Calculated properties

MgC2, (110) film, about 14 Å thick, with Si for the outermost C; WC; IP 5.38 eV
Ga2 N7 Sc5(0 0 1) surface [#12], d_slab = 13.7 Å; r2SCAN+SOC; IP 3.75 eV
Cd5STe4 [I-4m2], (100) surface, 4.5 Å film; HLE16; IP 6.74 eV
As2 Cs1 K1 Zn2(11-20) surface [#164], d_slab = 10.5 Å; r2SCAN; IP 3.63 eV